At the TM level, a neutral Au-site vacancy in Mg4Pt2PdAu [#166] (32-atom cell) shows a density of states within about 0.4 eV of the Fermi level of 0.344 states/eV per atom.
According to HSE06, TiCuAl2 [#1] has a density of states within about 0.4 eV of the Fermi level of 0.489 states/eV per atom.